{"compound": "GaIn4P2As3", "space_group": "I-4m2", "method": "r²SCAN", "volume [Å³/atom]": 26.2}
{"compound": "Al2Se5", "space_group": "I4/m, tetragonal", "system": "-2% uniaxial strain parallel to [100]", "method": "GW (G₀W₀@HSE06)", "computed smallest direct gap [eV]": 2.929}
{"compound": "HfGe", "space_group": "P63/mmc", "system": "started as wurtzite", "method": "r²SCAN", "volume [Å³/atom]": 24.5}
{"compound": "AgAuZnSiTe4", "space_group": "I-4, tetragonal", "method": "M06-HF", "computed band gap [eV]": 5.25}
{"compound": "InGa2B2As5", "space_group": "R3m, rhombohedral", "system": "at p = 6 GPa", "method": "HISS+SOC", "computed smallest direct gap [eV]": 0.561}
{"compound": "MnGa4", "space_group": "Im-3m", "method": "LDA+SOC", "magnetic moment [μB/atom]": 0.00}
{"compound": "Cd4HgS5", "space_group": "I-4m2", "method": "GGA-PBEsol", "hole mass (harmonic mean over directions) [m_e]": 0.216, "shear modulus (Hill average) [GPa]": 17.28, "Young's modulus (Hill average) [GPa]": 47.38, "elastic constant C11 [GPa]": 90.55, "elastic constant C12 [GPa]": 38.55}
{"compound": "NiGe2", "space_group": "Pnnm", "method": "WC", "density of states within about 0.4 eV of the Fermi level [states/eV per atom]": 0.394}
{"compound": "In4BiSb3", "space_group": "I4mm, tetragonal", "system": "at p = 1 GPa", "method": "GGA-PBEsol", "density of states within about 0.2 eV of the Fermi level [states/eV per atom]": 0.296}
{"compound": "gamma-TiAl", "space_group": "P4/mmm", "system": "-3% uniaxial strain along [001]", "method": "BEEF-vdW", "volume [Å³/atom]": 16.0}
{"compound": "CdGaAsSe", "space_group": "R3m, rhombohedral", "method": "HSE06", "electron effective mass [m_e]": 0.06}
{"compound": "half-Heusler HfIrAs", "method": "HSE06", "volume [Å³/atom]": 18.5}
{"compound": "Ru2NiPdP2", "space_group": "P-4m2", "method": "r²SCAN", "highest zone-centre vibration of the computed cell [cm⁻¹]": 453.8, "energy of mixing from RuPdP and RuNiP in the F-43m structure [meV/atom]": 17.76}
{"compound": "ordered Ba0.25Ca0.75Se", "space_group": "Cmmm, orthorhombic", "method": "GGA-PBEsol", "volume [Å³/atom]": 27.8}
{"compound": "Ta3FeRh2", "space_group": "P4/mmm, tetragonal", "method": "OFR2", "volume [Å³/atom]": 14.9}
{"compound": "Ti2Au3", "space_group": "C2/m", "method": "r²SCAN", "density of states within about 0.2 eV of the Fermi level [states/eV per atom]": 0.733, "spin polarisation near the Fermi level [%]": 18.47, "largest spin moment on one atom [μB]": 0.964}
{"compound": "K2H2S", "space_group": "I4/mmm", "method": "r²SCAN", "volume [Å³/atom]": 20.5}
{"compound": "LaGaSe2", "space_group": "P2_1, monoclinic", "method": "HISS+SOC", "computed smallest direct gap [eV]": 1.507, "shear modulus (Hill average) [GPa]": 36.48, "Young's modulus (Hill average) [GPa]": 90.03, "Poisson's ratio (Hill average)": 0.234, "longitudinal speed of sound in a polycrystal [km/s]": 4.157, "transverse speed of sound in a polycrystal [km/s]": 2.450}
{"compound": "cubic CsGeBr3", "space_group": "Pm-3m, cubic", "method": "B3LYP", "computed band gap [eV]": 2.00}
{"compound": "ScZr3C", "space_group": "Pm-3m, cubic", "method": "GGA-PBEsol", "volume [Å³/atom]": 19.3}
{"compound": "In2AlGa2P4As", "space_group": "Cm, monoclinic", "method": "r²SCAN", "formation energy [eV/atom]": -0.49}
{"compound": "LiTaRuGe", "space_group": "F-43m", "method": "GGA-PBEsol", "hole mass (harmonic mean over directions) [m_e]": 0.594, "shear modulus (Hill average) [GPa]": 86.75, "Young's modulus (Hill average) [GPa]": 226.0, "elastic constant C11 [GPa]": 257.1, "elastic constant C12 [GPa]": 157.6}
{"compound": "NaLiCdSnS3Se", "space_group": "P1, triclinic", "method": "HSE06", "volume [Å³/atom]": 25.6}
{"compound": "KInO2", "space_group": "R-3m", "system": "on the lattice of KLuO2", "method": "HSE06", "computed smallest direct gap [eV]": 3.506}